Calculated properties

an O vacancy plus H close to the interface between orthorhombic-phase Hf0.5Zr0.5O2(100) and amorphous SiO2 (within non-crystalline SiO2, 1.9 Å from interface no. 1) was studied in HISS (remark: one site in one model; not checked against measurements), where its binding energy with respect to atomic H (positive = exothermic binding), q = 0 → 0 equals 0.52 eV and its binding energy (positive if bound) relative to a free H atom (Fermi level at the CBM of orthorhombic Hf0.5Zr0.5O2) equals 3.78 eV.